DFT results

HSE06 hybrid DFT gives PbFCl-type SrIF an average volume per atom of 29.2 Å³/atom.
r2SCAN+rVV10 predicts that MgMnInTe3 (P3m1) has an average volume per atom of 33.1 Å³/atom.
r2SCAN+rVV10 gives BeGaAsTe (P3m1) an average volume per atom of 22.5 Å³/atom.
r2SCAN meta-GGA predicts that Rb$_2$SiAs$_2$ (Ibam) has an average volume per atom of 32.5 Å³/atom.
r2SCAN meta-GGA gives Ti$_2$W$_3$Si$_3$ (P6$_3$/mcm) an average volume per atom of 14.3 Å³/atom.
r2SCAN meta-GGA gives ZrAl4C4 (P-3m1) (no spin) an average volume per atom of 11.8 Å³/atom.
r2SCAN meta-GGA gives HgPdO2 (C2/m) an average volume per atom of 14.6 Å³/atom.
r2SCAN+rVV10 gives TiTaTe$_4$ (P2/m) an average volume per atom of 27.4 Å³/atom.
DFT (PBE) gives PbPd$_3$O$_4$ (Pm-3n) an average volume per atom of 13.1 Å³/atom.
r2SCAN+U predicts that ZnCo(SeO3)2 (C2) has an average volume per atom of 16.5 Å³/atom.
r2SCAN meta-GGA gives Na$_2$ScSbS$_4$ (P2/m) an average volume per atom of 21.6 Å³/atom.
r2SCAN meta-GGA gives V$_4$ReAs$_4$ (I4/m) an average volume per atom of 15.6 Å³/atom.
r2SCAN+U predicts that Sr$_2$Ni$_2$O$_5$ (Pbam) has an average volume per atom of 12.3 Å³/atom.
r2SCAN meta-GGA gives LaNbN3 (R-3c) an average volume per atom of 13.5 Å³/atom.
r2SCAN meta-GGA gives VNiSi (Pnma) an average volume per atom of 12.2 Å³/atom.
r2SCAN meta-GGA predicts that NaHfSe$_2$ (P-3m1) has an average volume per atom of 22.3 Å³/atom.